RhSn2 in I4/mcm, Re substituting for Sn, 1 in 16 by optPBE-vdW → density of states within about 0.4 eV of the Fermi level 0.533 states/eV per atom
Pb2CdSnTe4 (110) surface in P4mm, thickness t = 15.8 Å by r2SCAN → work function 4.35 eV
Ba3Sr2Al5Sn in P-6m2 by SG4 (remark: doubtful) → density of states within about 0.4 eV of the Fermi level 0.481 states/eV per atom
HgBi2 (11-20) surface in P-3m1, thickness t = 9.0 Å by v2-sregTM → ionization energy 4.30 eV
Mg2In3 in R-3m, (10-11) surface, 11.5 Å film by HISS → density of states within about 0.2 eV of the Fermi level 0.342 states/eV per atom
corundum V2O3 in R-3c, Ti substituting for V, 1 in 16 by HSE12 → net spin moment of the cell 31 μB, largest spin moment on one atom 1.775 μB
Zr4S2Se5Te in P3m1, Br substituting for Te, 1 in 4 by r²SCAN+D3(BJ) → density of states within about 0.4 eV of the Fermi level 0.234 states/eV per atom
Ag2TeSO6 in Cm by HSE06+D3(BJ) → theoretical band gap 0.00 eV
Mo4Se5Te3 in Pm by rVV10 → theoretical widest gap near the Fermi level 0.674 eV, theoretical gap between filled and empty levels 0.674 eV
Ga6P5As in P2, neutral Ga vacancy (next to 1 As and 3 P), 24-atom cell by HSE06 → theoretical widest gap near the Fermi level 1.560 eV, theoretical gap between filled and empty levels 0.000 eV
Sc2Pt4AlGe in Amm2, Al_Pt^{0} (next to 2 Al, 1 Ge, 4 Pt and 4 Sc), supercell size: 24 atoms, reference: pure elements by rSCAN (remark: doubtful: it includes the strain energy of another functional's geometry) → formation energy 1.04 eV
Nb2Cr3Si in P6_3/mmc, V_Nb^{0}, supercell size: 36 atoms, reference: pure elements by PBEsol → formation energy 4.74 eV
ZrNbMoN3 in P-3m1, Sn_Mo, substituted fraction x = 1/8 by r2SCAN → substitution energy 3.10 eV
FeCu8 (100) surface in I4/mmm, thickness t = 7.6 Å by r²SCAN+rVV10 (remark: not the ground state; doubtful) → spin polarisation near the Fermi level -30.58 %
Lu5Ir2 (001) surface in C2/c, thickness t = 10.4 Å by vdW-DF2 → density of states within about 0.2 eV of the Fermi level 0.914 states/eV per atom
MgLa3Al2 in P4/mmm, (110) surface, 5.3 Å film by mBEEF → work function 2.61 eV